First-principles data

O_i in the interface region of Al2O3 on Ga-terminated GaAs(001), 8.1 Å into the GaAs from interface 2, the lower cation-terminated (001) face of GaAs against Al2O3, bonded to 1 As + 1 Ga at charge 0, bonded to 4 Ga at charge -2 by TASK (remark: one site in one model; the same calculation in HSE06 missed its lab check) → thermodynamic charge transition level ε(0/-2) referenced to the GaAs valence band maximum 1.16 eV